DFT results

compound	space group	case	functional	remark	EA [eV]
CoCl3	-	neutral vacancy on the chlorine sublattice in a sheet, 32-atom supercell	PBEsol	doubtful	5.84
HfSSe	Cm	2D sheet, 1L	LDA	-	5.32
Sn5SSe4(001) surface	I4/mmm	14.8-Å-thick slab	r²SCAN	-	3.78
MgGa2Te4(101) surface	I-42m	5.4-Å-thick slab	HSE06	-	3.92
MgSeO4(100) surface	I-4	10.8-Å-thick slab	r²SCAN	-	4.56
WTiSiC3(11-20) surface	P3m1	4.7-Å-thick slab	HSE06	-	4.24
YAsSe(010) surface	Pnma	7.7-Å-thick slab	vdW-DF	-	4.60
La4CoCl5(010) surface	C2/m	8.7-Å-thick slab	r²SCAN	-	2.08